HSE06 predicts that a (110)-cut slab of intermetallic YScAuAg (about 10 Å thick, with Zn for the outermost Ag) has a work function of 3.61 eV.

optB88-vdW gives a neutral Ru-on-Cu antisite in SrRuCuO5 (C2/c) (32-atom cell) a density of states within about 0.4 eV of the Fermi level of 0.677 states/eV per atom.

LDA gives the (11-20) surface of FeCo7 (P-6m2) (6.1 Å film) a net moment of 1.87 μB/atom.

PET-MAD-S 1.6 (machine-learned potential) predicts that the (001) surface of RbInPo (Cmcm) (8.3 Å film) has a surface energy of 0.34 J/m2.

SevenNet-0 (machine-learned potential) gives a neutral S monovacancy (site 2 of 3) in Sn4Pb2S3Se3 (P3m1) (36-atom cell, from the pure elements) a defect formation energy of 0.99 eV.

r2SCAN+SOC gives a (001)-oriented intermetallic BaRh4Sn6 surface (I-42m) (9.6 Å film) (remark: doubtful: it includes the strain energy of another functional's geometry) a surface energy of 0.93 J/m2.

LDA predicts that a (010)-oriented Zn2MgSe2Te surface (Cm) (8.3 Å film) (remark: doubtful: it includes the strain energy of another functional's geometry) has a surface energy of 0.47 J/m2.

PBEsol gives cadmium mercury magnesium oxide (CdHg3Mg2O6) (P1) an energy of formation of -1.19 eV/atom.

PBEsol gives intermetallic NbIrCo4 (F-43m) a density of states within about 0.4 eV of the Fermi level of 1.351 states/eV per atom, a spin polarisation near the Fermi level of -46.93 % and a largest spin moment on one atom of 1.363 μB.

PBEsol gives Cd2OS (I-42d) a calculated band gap of 0.17 eV.

HSE06 predicts that the (010) surface of Ca2AlTaO6 (P21/c) (5.4 Å film) has an electron affinity of 1.40 eV.

PBEsol+DMFT gives Ir2TiHfY4Si4 (I-42m) a largest lasting moment of a d shell in the paramagnet of 0.180 μB, a largest instantaneous moment of a d shell of 1.583 μB and a mass enhancement of the quasiparticles of 1.026.

LDA predicts that PdAu5Cu8 (Cmmm) (remark: doubtful: it includes the strain energy of another functional's geometry) has an energy of mixing from Au3Cu4 and Pd3Cu4 in the I4/mmm structure of -1.335 meV/atom.

r²SCAN predicts that Zn substituting for Ga in titanium molybdenum gallium carbide (TiMo2GaC2) (P63/mmc) (1 in 8) has a density of states within about 0.4 eV of the Fermi level of 0.401 states/eV per atom.

PBEsol predicts that a neutral Mo monovacancy (site 3 of 4) in molybdenum oxide (MoO3) (P1) (32-atom cell, Mo-rich) (remark: doubtful) has a defect formation energy of 12.02 eV.

HSE06 predicts that the (10-10) facet of scandium cobalt silicide (Sc2Co3Si) (P63/mmc) (4.3 Å film) has a density of states within about 0.2 eV of the Fermi level of 0.393 states/eV per atom and a largest spin moment on one atom of 1.928 μB.